Simulation summary

Compound, System, Functional, Remark, log10 k_des (s⁻¹) at 200 °C, log10 k_des (s⁻¹) at 300 °C, log10 k_des (s⁻¹) at 400 °C
Al(N(CH3)2)2(dmap) adsorbed on Al-terminated NiAl(100), dmap: 1-dimethylamino-2-propoxide, detailed balance with unit sticking on RPBE//rev-vdW-DF2, the same calculation in rev-vdW-DF2 missed its lab check on binding energies, 8.6, 10.7, 12.1